Simulation summary

Q: What does our DFT code (PBEsol) give for Si: silicon with 2 C and 1 H added, and 2 Si removed, in charge state +1, structure b93ee3?
A: The energy from the start is -0.26 eV.

Q: What does r2SCAN+rVV10 give for MgLiCl3 in P-31m?
A: The volume is 22.3 Å³/atom.

Q: What does r2SCAN+rVV10 give for Al2TeO6 in P-31m?
A: The volume is 9.2 Å³/atom.

Task: estimate the r2SCAN meta-GGA result for InTiO6As in P-1.
Answer: net moment 0.00 μB/atom

Task: estimate the DFT code (PBEsol) result for BN: monolayer hexagonal BN with 1 C, 1 N and 1 H added, structure 3e098a.
Answer: energy from the start 0.77 eV

Task: estimate the r2SCAN meta-GGA result for Cu9Rb2S6 in P-3m1.
Answer: volume 24.9 Å³/atom

Task: estimate the r2SCAN meta-GGA result for lanthanum gallate in Imma.
Answer: energy of formation -2.96 eV/atom

Task: estimate the DD-r2SCANH result for V2Si2O9 in Cm.
Answer: excess of the least direct gap over the band gap by DD-r2SCANH 0.02 eV

Q: What does r2SCAN meta-GGA give for Co2BeO4 in P63mc?
A: The volume is 8.1 Å³/atom.

Q: What does r2SCAN meta-GGA give for the (310) surface plane of ThLa3ON3 in Pm-3m?
A: The surface energy is 1.11 J/m2.

Task: estimate the HSE (25% exact exchange in Si, 33% in Ge) defect energies with mass action result for Ge, doped with 10^20.22 cm⁻³ Ga, grown at 900 °C.
Answer: log10 of the holes per cm³ 20.22, log10 of the solubility per cm³ 20.72 and supersaturation -0.381 eV

Task: estimate the r2SCAN+rVV10 result for Pd6Sr2Rb3Ge6 in I4/mmm.
Answer: volume 28.0 Å³/atom

Task: estimate the VASP (PBEsol with hybrid band edges) result for cubic GaN, doped with 10^18.74 cm⁻³ Mg, grown at 1400 °C with anion share 1.
Answer: acceptor level 0.127 eV

Task: estimate the r2SCAN meta-GGA result for yttrium fluoride in P63/m.
Answer: net moment 0.00 μB/atom

Q: What does r2SCAN+rVV10 give for ScKAsF in P4/mmm?
A: The energy of formation is -1.93 eV/atom.

Q: What does GGA-PBE give for the (10-11) surface plane of Rh3Nb in P63/mmc?
A: The surface energy is 2.56 J/m2.